Computed values

Na4Cu(P3O9)2·4H2O [P-1]
functional: r²SCAN+U
EFG Vzz (Cu): -22.0 ×10²¹ V/m²
Cu quadrupolar asymmetry parameter ηQ: 0.46
modulus of the copper nuclear quadrupole coupling e²Qq/h: 117 MHz
highest nuclear quadrupole resonance frequency of copper: 60.7 MHz